Calculated properties

When Bi substituting for S (site 1 of 3) in BeLa3AlS7 (P63) (1 in 28) is calculated with DD-RSH-CAM, the theoretical largest eigenvalue gap in the neighborhood of the Fermi level is 1.117 eV, the theoretical occupied-unoccupied gap is 0.848 eV, the total magnetization of the cell is 1 μB and the max. atomic spin moment m<sub>s</sub> is 0.356 μB.